Simulation summary

## LuYTe3 [R3m], neutral Te vacancy, Te-rich
HSE06+D3 results
defect formation energy: 3.9 eV

## TaO(AsO4) [Cmc21], neutral O-site vacancy, O-rich conditions
r2SCAN results
defect formation energy: 2.3 eV

## ordered Mg0.5Hg0.5Te [F-43m], neutral Hg-site vacancy, Hg-rich conditions
r²SCAN+rVV10 results
defect formation energy: 1.8 eV

## Zr4CN3 [R-3m], neutral N-site vacancy, N-rich conditions
r2SCAN results
defect formation energy: 3.4 eV